DFT results

crystal, system, functional, remark, ΔE_mix vs. isostructural 2D Bi2SeTe2 and 2D Bi2STe2 [meV/atom]
Bi6Se2STe6, sheet, PBE, doubtful: it includes the strain energy of another functional's geometry, 2.288